First-principles data

a free-standing (100) film of 2 cation layers cut from polar orthorhombic (Pca21) ZrO2, polar axis c, with 2 × (O replaced by 2 F) on each face per 26 Å² cell; HSE06 on r2SCAN+rVV10 geometries (remark: not checked against measurements; the k-mesh can miss a band edge); electron affinity E<sub>vac</sub> − E<sub>C</sub> (bulk E<sub>C</sub>, avg. of both faces): 5.00 eV
a free-standing (100) film of 6 cation layers cut from antipolar orthorhombic (Pbca) Hf0.5Zr0.5O2, indexed on a 10.0 × 5.2 × 5.1 Å cell, Hf and Zr in alternate planes, with 1 H2O taken up on each face per 27 Å² cell; r2SCAN+rVV10 (remark: not checked against measurements; sensitive to the arrangement of H; the k-mesh can miss a band edge); electron affinity E<sub>vac</sub> − E<sub>C</sub> (bulk E<sub>C</sub>, avg. of both faces): 2.50 eV
vacuum-separated HfO<sub>2</sub> (110) slab containing 8 cation layers and constructed from the monoclinic structure (space group P21/c), biaxially strained by +3%, no adsorbates; one-shot HSE06 on r2SCAN+rVV10 orbitals and geometries (remark: not checked against measurements; the k-mesh can miss a band edge); electron affinity E<sub>vac</sub> − E<sub>C</sub> (bulk E<sub>C</sub>, avg. of both faces): 1.12 eV